Calculated properties

1. the gas-phase dissociation TiCl2Br⁻ → TiCl2 + Br⁻: ωB97M-V//ωB97X-D3(BJ) (remark: not checked against measurements) D(0 K) 2.68 eV